* ligand exchange reaction [Pt(NH₂OH)(H₂O)₃]²⁺ + NH₂OH → [Pt(NH₂OH)₂(H₂O)₂]²⁺ + H₂O in water, ligand, in any protonation state: hydroxylamine: r²SCAN-D4/SMD//B3LYP-D4 with 12 explicit outer waters (remark: the same calculation in ωB97M-V/SMD missed its lab check; the method's mean absolute error on like measurements is 2.9 log units) common logarithm of the equilibrium binding constant at 25 °C 9.6